1. amorphous SiO2 with 4.1 OH per nm², reaction O-H* + Ru(EtCp)(dmpd) → O-Ru(EtCp)* + Hdmpd (Ru(EtCp)(dmpd) = (2,4-dimethylpentadienyl)(ethylcyclopentadienyl)ruthenium) at a full inhibitor layer of acetic acid (bound by AcOH + OH* → C2H3O2* + H2O; 3.4 per nm²), 1.45 nm² cell, gas at 10 Pa: transition-state theory on optB88-vdW//r2SCAN+rVV10 (remark: not checked against measurements; crowded by its periodic images; from a constrained structure, not a true saddle; one patch of a glass that a learned potential made; the slab has a lower form; with estimated vibrations) log10 of the net rate per site in s⁻¹, ignoring competing reactions (150 °C) -9.5, log10 of the net rate per site in s⁻¹, ignoring competing reactions (250 °C) -8.0, log10 of the net rate per site in s⁻¹, ignoring competing reactions (350 °C) -6.9
2. amorphous InGaZnO4 of low density (5.24 g/cm³), O atom (of a hydroxyl; neighbours Ga at 1.86 Å (which has 4 O), Zn at 1.92 Å (4 O); H at 0.982 Å; 0.98 Å from the defect) at interstitial H (charge +1; as a hydroxyl; nearest metals Ga at 2.4 Å, Zn at 2.4 Å, In at 3.1 Å, Ga at 3.3 Å and Ga at 3.3 Å): r2SCAN meta-GGA (remark: such values missed their lab check; a learned potential made the glass) quadrupole coupling C_Q of ¹⁷O 6.72 MHz, field-gradient asymmetry η 0.77